| compound | space group | functional | result |
|---|---|---|---|
| ScZrN2 | R-3m, no. 166 | DFT-PBEsol | density of states within about 0.4 eV of the Fermi level 0.226 states/eV per atom |
| Sc6CuTeSe | P-6 | DFT-PBEsol | formation energy -0.73 eV/atom |